Simulation summary

formula	system	method	remark	log10 of the uptake rate on Ru(0001) over that on hydroxylated Si3N4 at 150 °C	log10 of the uptake rate on Ru(0001) over that on hydroxylated Si3N4 at 250 °C	log10 of the uptake rate on Ru(0001) over that on hydroxylated Si3N4 at 350 °C
clean Ru(0001) versus OH/NH-terminated β-Si3N4(0001) (6.0 and 6.0 nm⁻², respectively)	initial uptake of bis(ethylcyclopentadienyl)ruthenium after the inhibitor aniline (100 Pa; a full layer wherever it stays), at 10 Pa precursor	transition-state theory on optB88-vdW//r2SCAN+rVV10 (no better than guessing on published processes)	r2SCAN+rVV10 missed its lab check on sticking probabilities; first steps on ideal surfaces, not a film's selectivity; the slab has a lower form; this approach missed its lab check on selectivity; uptake on Ru(0001) may be too high	19.1	15.2	12.5